When MoO2F2(ads) → MoOF2(ads) + O(ads) on Mo(110) at a CO precoverage of 10.7 nm⁻² (1.12 nm² of surface per periodic cell) is calculated with rev-vdW-DF2 (remark: this method missed its lab check on clean surfaces' barriers; the layer rearranges into a higher form than its reference, and a lower one may exist; any barrier to entering the layer is left out), the energy of the transition state relative to the gas-phase reactant is -1.30 eV.
We ran RPBE//rev-vdW-DF2 on the elementary step Ru(acac)2(CO)2(ads) → Ru(acac)(CO)2(ads) + acac(ads) on NH-precovered Ru(10-15) (5.9 NH/nm²) (1.69 nm² cell, acac: acetylacetonate) (remark: the layer rearranges into a higher form than its reference, and a lower one may exist; the search may have missed a lower arrangement of the layer; DFT didn't follow the whole path) and found that its energy of the transition state relative to the gas-phase reactant is 1.55 eV.